Formula, Symmetry, System, Method, Remark, Result, experiment
ZnInGaO4, R3m, -, r2SCAN, -, formation energy -1.9 eV/atom, -
bismuth gallium sulfide (BiGa₂S₄), P4/nnc, -, r2SCAN+rVV10, -, volume 24 Å³/atom, -
In₂GeS, I4̄2d, -, r2SCAN, -, theoretical band gap 0.3 eV, -
intermetallic Y₃Pt₅, P6̄2m, -, r2SCAN, -, magnetic moment 0.0 μB/atom, -
yttrium chromium carbide (Y₃CrC₃), Cmcm, -, r2SCAN+rVV10, -, volume 16 Å³/atom, -
O'3-sodium nickel oxide, C2/m, -, r2SCAN+U, -, density 4.80 g/cm³, density 4.72 g/cm³ (monoclinic low-temperature form)
Cu₂MgSiSe₂S₂, C2, -, HSE06, -, theoretical least direct gap 2.54 eV; theoretical band gap with spin-orbit coupling 2.51 eV, -
intermetallic Zr₈In, Cmcm, -, r2SCAN+rVV10, -, mean surface energy of the equilibrium shape 1.83 J/m²; flatness of the equilibrium shape 1.005; elongation of the equilibrium shape 1.02; sphericity of the equilibrium shape 0.96; formation energy of a 5 nm particle 0.258 eV per atom, -
Nb5Ga2Sb, I4/mcm, (001) surface, the study of adsorption in HSE06+D4 (starting from r2SCAN's structures), -, adsorption energy of O by HSE06+D4 -3.502 eV, -
MoSe₂ (molybdenum diselenide), P6₃/mmc, -, HSE06+D3, -, magnetic moment 0.0 μB/atom, -
Hg16Cd15TcO16Se16, P1, -, r2SCAN, -, volume 21 Å³/atom, -
barium iron zirconium fluoride (Ba₂FeZr₃F₂₀), P1, -, r2SCAN, -, density 3.89 g/cm³; energy above competing phases 42 meV/atom; cohesive energy 5.41 eV/atom, -
La₃Te₂S(101̄2) slab, P3̄m1, -, r2SCAN, -, adsorption energy of whole H2O in r2SCAN -0.70 eV, -
Mn5Ga2Si, I4/mmm, -, r2SCAN, the magnetic order is undecided, magnetic moment 0.8 μB/atom, -
Sc₆Sb₅Te, C2/m, -, r2SCAN, -, magnetic moment 0.0 μB/atom, -
intermetallic LaIrIn₂, Cmcm, -, r2SCAN, -, bulk modulus 90 GPa, -
SrHf(PO₄)₂, C2/m, -, r2SCAN, -, theoretical band gap 5.4 eV, -
Ba₂BN₂Br(101̄4) slab, R3̄m, -, r2SCAN+rVV10, -, surface energy 0.5 J/m2, -
Li3Tm4Te8, P-3m1, -, r2SCAN+rVV10, -, formation energy -1.4 eV/atom, -
Ca₂₃Ge₄AsO₃₂, P1, -, r2SCAN, the magnetic order is undecided, largest atomic moment 0.14 μB; magnetisation 0.01 T, -
lanthanum indium telluride (La₂InTe), R3̄m, neutral V_Te defect, r2SCAN+rVV10, -, change of the net moment by a vacancy 0.00 μB, -
MgZnSi₂As₄(100) slab, I4̄, -, r2SCAN, -, surface energy 0.9 J/m2, -
MgCd3O4, P-43m, interstitial Cl, "r2SCAN, against HSE06's band edges", -, "defect's donor level, below the conduction-band bottom 0.31 eV; defect's deepest level, from the nearer band edge 0.31 eV", -
titanium tin antimonide (Ti₁₂SnSb₃), Pmmm, (001)-oriented surface, r2SCAN, -, surface energy 1.6 J/m2, -
Ba4Al2Te2S5, P4/mbm, -, r2SCAN, -, magnetic moment 0.0 μB/atom, -
intermetallic Fe₅Pt₆Al(131) slab, Cmmm, -, r2SCAN, -, surface energy 2.1 J/m2, -
Ga5As3Te3, Pc, -, "derived from HSE06, and from the study of doping limits (r2SCAN, against HSE06's band edges)", -, span between the two doping limits 0.91 eV, -
zirconium rhodium silicide (ZrRhSi), Pnma, (013)-oriented surface, r2SCAN, -, work function 4.1 eV, -
strontium calcium magnesium phosphide (SrCaMgP₂), Cmc2₁, -, r2SCAN, -, theoretical band gap 1.7 eV, -
zinc zirconium nitride (ZnZr₆N₄), Cmcm, -, r2SCAN, -, surface energy of the lowest termination of the easiest face at the N-rich limit 1.65 J/m²; work function of the lowest termination of the easiest face at the N-rich limit 3.19 eV, -
magnesium rhodium germanide (MgRh₂Ge), Fm3̄m, -, r2SCAN, -, density 9.07 g/cm³; energy above competing phases -5 meV/atom; cohesive energy 4.76 eV/atom; states at Fermi level 0.27 per eV per atom, -
Hf3Si, P42/n, interstitial He, r2SCAN, -, binding energy of one added He atom -2.27 eV; volume that one added He atom takes up 5.1 Å³; change of the cell's net moment with one He atom added 0.00 μB, -